| crystal | symmetry | case | functional | remark | gallium-69 contact hyperfine constant [MHz] | Ga-69 dipolar hyperfine constant A_dip (A∥ = A_iso + 2A_dip) [MHz] |
|---|---|---|---|---|---|---|
| wurtzite GaN | - | Sc-Mn pair (Sc_Ga–Mn_Ga), charge -1, spin 5/2, about Cs symmetry, nucleus: Ga with 4 N at 1.90 to 1.96 Å, 3.19 Å from the atom with the most spin, mean of 2 alike | PBEsol on HSE06 geometries | the isotropic part lacks core polarization | 12.7 | 0.59 |
| 3C-GaP | - | H-Te pair (H_i–Te_P), charge +1, spin 1/2, about Cs symmetry, nucleus: Ga with 3 P at 2.32 to 2.36 Å, 1 H at 2.61 Å and 1 Te at 2.66 Å, 3.69 Å from the atom with the most spin | DD-PBE0 on HSE06 geometries | this charge is never the stable one; the isotropic part lacks core polarization | 319 | 10.4 |
| zincblende GaAs | F-43m | vacancy-Be pair (V_As–Be_Ga), charge +1, spin 1/2, about Cs symmetry, nucleus: Ga with 3 As at 2.40 to 2.41 Å, 4.22 Å from the atom with the most spin, mean of 2 alike | PBEsol on HSE06 geometries | this charge is never the stable one; the isotropic part lacks core polarization | 19.6 | 17.4 |
| beta-Ga2O3 | C2/m | Li on Ga's site next to N on O's site, charge +1, spin 1, on the Ga site with 4 O at a mean 1.84 Å and the O site with 3 Ga at a mean 1.91 Å, about C1 symmetry, nucleus: Ga with 4 O at 1.80 to 1.99 Å, 2.74 Å from the atom with the most spin | r2SCAN on HSE06 geometries | the isotropic part lacks core polarization; in a test radical the isotropic part was over 25% off the all-electron value | 73.6 | 7.18 |